Calculations on CrTaS4 in Cmmm (-0.75% uniaxial strain along [010]) with MACE-MPA-0 (machine-learned potential) yield an energy relative to the unstrained cell of 0.475 meV/atom and a uniaxial stress, positive in tension of -1.076 GPa.

Calculations on rhombohedral ZrSnGeSi<sub>3</sub>N<sub>8</sub> in #160 (uniaxial strain ε = +2.4% along [0001]) with PET-OMAD-S (machine-learned potential) yield an energy relative to the unstrained cell of 6.502 meV/atom and a uniaxial stress, positive in tension of 7.935 GPa.

Calculations on perovskite TiFeO<sub>3</sub> (+2% (100) biaxial strain, out-of-plane dimension fixed) with DFT-PBEsol (remark: not the ground state; doubtful) yield an energy relative to the unstrained cell of 9.897 meV/atom.

Calculations on a 2D slab of ordered Mo<sub>0.5</sub>W<sub>0.5</sub>Te<sub>2</sub> (under an in-plane biaxial strain of +0.75%) with DFT (LDA) yield an energy relative to the unstrained cell of 1.316 meV/atom and a mean in-plane stress, positive in tension of 0.848 N/m.

With PET-OMAD-S (machine-learned potential), we obtain for rhombohedral SbBN<sub>2</sub> in #160 ((0001) biaxial strain, ε = -1.6%) an energy relative to the unstrained cell of 9.364 meV/atom and a mean in-plane stress, positive in tension of -9.095 GPa.

With PET-OMat-S (machine-learned potential), we obtain for monoclinic Pb<sub>4</sub>SnS<sub>2</sub>Te<sub>3</sub> in #12 ((001) biaxial strain, ε = -0.5%) an energy relative to the unstrained cell of 0.427 meV/atom and a mean in-plane stress, positive in tension of -0.418 GPa.

Calculations on tetragonal BaFe<sub>2</sub>PAs in #107 ((110) biaxial strain, ε = -1.5%) with PET-MAD-S 1.6 (machine-learned potential) yield an energy relative to the unstrained cell of 4.884 meV/atom and a mean in-plane stress, positive in tension of -2.764 GPa.

With PET-OMAD-S (machine-learned potential), we obtain for perovskite potassium magnesium fluoride (+3% (001) biaxial strain, out-of-plane dimension fixed) an energy relative to the unstrained cell of 11.44 meV/atom and a mean in-plane stress, positive in tension of 4.436 GPa.

Calculations on monoclinic VSnSe<sub>4</sub> in #10 (uniaxial strain ε = -4.5% along [010]) with rVV10 (remark: doubtful) yield an energy relative to the unstrained cell of 10.51 meV/atom.

Calculations on orthorhombic lanthanum dititanate in #36 (uniaxial strain ε = -1.2% along [010]) with DFT-PBEsol yield an energy relative to the unstrained cell of 1.098 meV/atom and a uniaxial stress, positive in tension of -2.273 GPa.

With SevenNet-l3i5 (machine-learned potential), we obtain for orthorhombic Hf<sub>2</sub>CoNi<sub>3</sub>Si<sub>4</sub> in #21 ((100) biaxial strain, ε = -0.75%) an energy relative to the unstrained cell of 1.327 meV/atom and a mean in-plane stress, positive in tension of -2.072 GPa.

With PET-OMat-S+D3(BJ) (machine-learned potential), we obtain for Ca3MnO4 in C2/m (+1% biaxial strain in the (010) plane, other dimensions held) an energy relative to the unstrained cell of 2.182 meV/atom and a mean in-plane stress, positive in tension of 2.601 GPa.

With DFT (r2SCAN), we obtain for monoclinic zinc metastannate in #12 (uniaxial strain ε = +1.2% along [010]) an energy relative to the unstrained cell of 1.273 meV/atom and a uniaxial stress, positive in tension of 2.783 GPa.

Calculations on monoclinic ordered CoGe<sub>0.5</sub>Si<sub>0.5</sub> in #4 ((100) biaxial strain, ε = -2.4%) with DFT-PBE yield an energy relative to the unstrained cell of 14.31 meV/atom and a mean in-plane stress, positive in tension of -8.285 GPa.

Calculations on orthorhombic Zr<sub>3</sub>NbN<sub>4</sub> in #65 (shear strain of +2.25% between the [001] and [010] directions) with PET-MAD-S 1.6 (machine-learned potential) yield an energy relative to the unstrained cell of 1.389 meV/atom and a shear stress of 1.662 GPa.

With PBE+D3(BJ), we obtain for InTe in Fm-3m (-2% uniaxial strain along [001]) (remark: doubtful) an energy relative to the unstrained cell of 3.875 meV/atom.

With PET-OMAD-S+D3(BJ) (machine-learned potential), we obtain for trigonal ordered AlSe<sub>0.75</sub>S<sub>0.25</sub> in #156 (uniaxial strain ε = -1% along [11-20]) an energy relative to the unstrained cell of 0.617 meV/atom and a uniaxial stress, positive in tension of -0.880 GPa.

With PET-OMAD-S (machine-learned potential), we obtain for tetragonal TaW<sub>4</sub>GeSi<sub>9</sub> in #107 ((001) biaxial strain, ε = -1%) an energy relative to the unstrained cell of 3.820 meV/atom and a mean in-plane stress, positive in tension of -4.540 GPa.

With MACE-MPA-0 (machine-learned potential), we obtain for orthorhombic Mo<sub>2</sub>RhPt in #25 (+1.6% (100) biaxial strain, out-of-plane dimension fixed) an energy relative to the unstrained cell of 13.55 meV/atom and a mean in-plane stress, positive in tension of 8.560 GPa.

With MACE-MPA-0 (machine-learned potential), we obtain for monoclinic CoPt<sub>7</sub>Ni<sub>6</sub> in #12 (under uniaxial strain of +1.5% in the [001] direction, other dimensions fixed) an energy relative to the unstrained cell of 3.020 meV/atom and a uniaxial stress, positive in tension of 4.697 GPa.

Calculations on α-silicon nitride (uniaxial strain ε = -0.8% along [11-20]) with DFT-PBE yield an energy relative to the unstrained cell of 0.759 meV/atom and a uniaxial stress, positive in tension of -2.696 GPa.

Calculations on trigonal Ti<sub>3</sub>Mo<sub>3</sub>C<sub>4</sub>Si<sub>2</sub> in #156 ((0001) biaxial strain, ε = -0.8%) with PET-OMAD-S (machine-learned potential) yield an energy relative to the unstrained cell of 1.345 meV/atom and a mean in-plane stress, positive in tension of -2.346 GPa.

Calculations on zinc aluminate spinel in #227 (uniaxial strain ε = +2.25% along [111]) with DFT-PBEsol yield an energy relative to the unstrained cell of 4.883 meV/atom and a uniaxial stress, positive in tension of 7.553 GPa.

Calculations on 2H-silicon carbide ((0001) biaxial strain, ε = -2%) with DFT (r2SCAN) yield an energy relative to the unstrained cell of 17.99 meV/atom and a mean in-plane stress, positive in tension of -13.67 GPa.

With PET-OMat-S (machine-learned potential), we obtain for monoclinic RuNiGe<sub>2</sub> in #4 (-2.4% (010) biaxial strain, out-of-plane dimension fixed) an energy relative to the unstrained cell of 18.59 meV/atom and a mean in-plane stress, positive in tension of -9.676 GPa.

With rSCAN, we obtain for cubic tungsten trioxide ((001) biaxial strain, ε = +1%) an energy relative to the unstrained cell of 5.340 meV/atom and a mean in-plane stress, positive in tension of 6.667 GPa.

With DFT-PBEsol, we obtain for hexagonal ordered Ge<sub>1.5</sub>Si<sub>1.5</sub>N<sub>4</sub> in #174 ((0001) biaxial strain, ε = -1%) an energy relative to the unstrained cell of 3.409 meV/atom and a mean in-plane stress, positive in tension of -4.588 GPa.

Calculations on rhombohedral ordered Cs<sub>0.25</sub>K<sub>0.75</sub>Cl in #166 (uniaxial strain ε = -2.4% along [11-20]) with SevenNet-l3i5+D3(BJ) (machine-learned potential) yield an energy relative to the unstrained cell of 1.036 meV/atom and a uniaxial stress, positive in tension of -0.412 GPa.

With vdW-DF-cx, we obtain for trigonal MgZn<sub>2</sub>O<sub>3</sub> in #156 ((0001) biaxial strain, ε = +0.75%) an energy relative to the unstrained cell of 0.874 meV/atom and a mean in-plane stress, positive in tension of 1.592 GPa.

Calculations on monoclinic ordered W<sub>0.375</sub>Mo<sub>0.625</sub>N in #8 (+3% (001) biaxial strain, out-of-plane dimension fixed) with PET-OMat-S (machine-learned potential) yield an energy relative to the unstrained cell of 35.47 meV/atom and a mean in-plane stress, positive in tension of 17.82 GPa.

Calculations on monoclinic Ge<sub>4</sub>N<sub>4</sub>OS in #8 (under uniaxial strain of +2% in the [010] direction, other dimensions fixed) with SevenNet-0 (machine-learned potential) yield an energy relative to the unstrained cell of 2.509 meV/atom and a uniaxial stress, positive in tension of 2.688 GPa.

With GFN1-xTB (tight binding), we obtain for tetragonal CoNiSi<sub>4</sub> in #123 (uniaxial strain ε = -0.8% along [100]) an energy relative to the unstrained cell of 0.069 meV/atom and a uniaxial stress, positive in tension of -0.633 GPa.